First-principles data

- La2Bi4O9 (space group C2, no. 5): revTPSS calculated energy band gap 1.7 eV
- N (space group P63/mmc, no. 194): PET-MAD-S 1.6+D3(BJ) (machine-learned potential) volume per atom 23 Å3/atom
- NbFe2Au8 (space group C2/m, no. 12), with the lattice vectors of NbFe2Pd8: r2SCAN DOS near EF (about ±0.4 eV) 0.472 states/eV per atom, degree of spin polarisation around EF -32.97 %, maximum local spin moment 3.132 μ_B
- La2AuCu (space group Pmc21, no. 26): PET-MAD-S 1.6 (machine-learned potential) (remark: doubtful: it relaxed to a cell whose proportions differ from the given one's by over 8%) G_Hill 15.58 GPa, E_VRH 42.87 GPa, Voigt-Reuss-Hill Poisson ratio ν_VRH 0.376, aggregate compressional wave velocity VP 3.029 km s⁻¹, transverse elastic wave velocity in the polycrystal 1.349 km s⁻¹, ΘD (elastic) 152.8 K